DFT results

Compound & Space group & Functional & Calculated E$_g$,dir^TASK − E$_g$,fund^TASK [eV] \\
\hline
KMgAsO$_4$ & No. 148 & TASK & 0.00 \\
beta-aluminum titanate & No. 63 & TASK & 0.23 \\
MgCd$_2$Se$_2$S & No. 9 & TASK & 0.00 \\
LiScO2 & I41/amd & TASK & 0.00 \\